Formula & System & Method & Remark & Result \\
\hline
the gas-phase reaction AlCl2(iPr-amd) → AlCl2 + iPr-amd & iPr-amd: N,N'-diisopropylacetamidinato & ωB97M(2)//PBE0-D3(BJ) & not checked against measurements & DH_298 (bond dissociation enthalpy) 532.1 kJ/mol \\
gas-phase reaction Si(CF3)(OMe)3 → Si(OMe)3 + CF3 & - & CCSD(T)//PBE0-D3(BJ) & - & DH_298 (bond dissociation enthalpy) 395.6 kJ/mol \\
gas-phase reaction In(NH2)2(NMe2) → In(NH2)(NMe2) + NH2 & - & ωB97M(2)//PBE0-D3(BJ) & not checked against measurements & DH_298 (bond dissociation enthalpy) 305.5 kJ/mol \\
gas-phase reaction BMe2(NHMe) → BMe2 + NHMe & - & r²SCAN-D4//PBE0-D3(BJ) & not checked against measurements & DH_298 (bond dissociation enthalpy) 508.7 kJ/mol \\
gas-phase reaction SbH2(OiPr) → SbH2 + OiPr & - & ωB97M(2)//PBE0-D3(BJ) & not checked against measurements & DH_298 (bond dissociation enthalpy) 280.4 kJ/mol \\
gas-phase reaction Ni(C2H4)(CO)3 → Ni(CO)3 + C2H4 & - & CCSD(T)//PBE0-D3(BJ) & - & DH_298 (bond dissociation enthalpy) 85.5 kJ/mol \\
gas-phase reaction BMe2(NCO) → BMe2 + NCO & - & CCSD(T)//PBE0-D3(BJ) & not checked against measurements & DH_298 (bond dissociation enthalpy) 565.4 kJ/mol \\
gas-phase reaction Sc(thd)3 → Sc(thd)2 + thd & thd: 2,2,6,6-tetramethyl-3,5-heptanedionato & r²SCAN-D4//PBE0-D3(BJ) & not checked against measurements; the functionals disagree widely & DH_298 (bond dissociation enthalpy) 448.9 kJ/mol \\
gas-phase reaction HfCp2Me2 → HfCp2Me + Me & - & ωB97M-V//PBE0-D3(BJ) & not checked against measurements & DH_298 (bond dissociation enthalpy) 288.9 kJ/mol; ΔG (298 K, 1 bar) 235 kJ/mol; ΔG (500 K, 1 bar) 200 kJ/mol; ΔG (700 K, 1 bar) 166 kJ/mol \\
gas-phase reaction ReCl6 → ReCl5 + Cl & - & ωB97M(2)//PBE0-D3(BJ) & spin-orbit coupling is treated only roughly & DH_298 (bond dissociation enthalpy) 124.3 kJ/mol \\
gas-phase reaction GeCl3(OH) → GeCl3 + OH & - & CCSD(T)//PBE0-D3(BJ) & not checked against measurements & DH_298 (bond dissociation enthalpy) 415.7 kJ/mol \\
gas-phase reaction ZnCl(OMe) → Zn(OMe) + Cl & - & CCSD(T)//PBE0-D3(BJ) & - & DH_298 (bond dissociation enthalpy) 437.8 kJ/mol \\
gas-phase reaction ZnMe(OEt) → Zn(OEt) + Me & - & ωB97M(2)//PBE0-D3(BJ) & the same calculation in ωB97M-V missed its lab check & DH_298 (bond dissociation enthalpy) 321.1 kJ/mol \\
gas-phase reaction Si(SiMe3)F3 → SiF3 + SiMe3 & - & CCSD(T)//PBE0-D3(BJ) & - & DH_298 (bond dissociation enthalpy) 362.2 kJ/mol \\
the gas-phase reaction MnCp(CO)2(OH2) → MnCp(CO)(OH2) + CO & - & CCSD(T)//PBE0-D3(BJ) & a ground state's spin is unsure; a large T1 diagnostic & DH_298 (bond dissociation enthalpy) 180.2 kJ/mol \\
gas-phase reaction LaCp3(NHMe2) → LaCp3 + HNMe2 & - & ωB97M(2)//PBE0-D3(BJ) & not checked against measurements & DH_298 (bond dissociation enthalpy) 86.7 kJ/mol \\
gas-phase reaction Zr(OEt)4 → Zr(OEt)3 + OEt & - & CCSD(T)//PBE0-D3(BJ) & not checked against measurements & DH_298 (bond dissociation enthalpy) 477.2 kJ/mol \\
the gas-phase reaction Hf(SiH3)4 → Hf(SiH3)3 + SiH3 & - & ωB97M-V//PBE0-D3(BJ) & not checked against measurements & DH_298 (bond dissociation enthalpy) 248.0 kJ/mol; ΔG (298 K, 1 bar) 203 kJ/mol; ΔG (500 K, 1 bar) 170 kJ/mol; ΔG (700 K, 1 bar) 138 kJ/mol \\
the gas-phase reaction SnMe3Cl → SnMe2Cl + Me & - & ωB97M-V//PBE0-D3(BJ) & - & DH_298 (bond dissociation enthalpy) 291.1 kJ/mol; ΔG (298 K, 1 bar) 242 kJ/mol; ΔG (500 K, 1 bar) 208 kJ/mol; ΔG (700 K, 1 bar) 173 kJ/mol \\
gas-phase reaction Al(allyl)Me2 → AlMe2 + allyl & - & ωB97M(2)//PBE0-D3(BJ) & not checked against measurements & DH_298 (bond dissociation enthalpy) 293.5 kJ/mol \\
gas-phase reaction Ag(allyl) → Ag + allyl & - & r²SCAN-D4//PBE0-D3(BJ) & not checked against measurements & DH_298 (bond dissociation enthalpy) 115.7 kJ/mol \\
the gas-phase reaction Mo(C6H6)2 → Mo(C6H6) + C6H6 & - & PBE0-D3(BJ) & not checked against measurements & DH_298 (bond dissociation enthalpy) 339.5 kJ/mol; ΔrS(298 K, 1 bar) 181 J/(mol K) \\
gas-phase reaction HfCl2(NMe2)2 → HfCl2(NMe2) + NMe2 & - & r²SCAN-D4//PBE0-D3(BJ) & not checked against measurements & DH_298 (bond dissociation enthalpy) 374.1 kJ/mol \\
gas-phase reaction Hf(OMe)3(OtBu) → Hf(OMe)3 + OtBu & - & r²SCAN-D4//PBE0-D3(BJ) & not checked against measurements & DH_298 (bond dissociation enthalpy) 470.7 kJ/mol \\